TiCrC2 (space group P4/mmm) / PET-OMat-S (machine-learned potential) / shear modulus (Hill average) 150.5 GPa / Young's modulus (Hill average) 366.9 GPa / elastic constant C11 405.6 GPa / elastic constant C12 163.9 GPa / elastic constant C13 86.27 GPa / elastic constant C33 476.4 GPa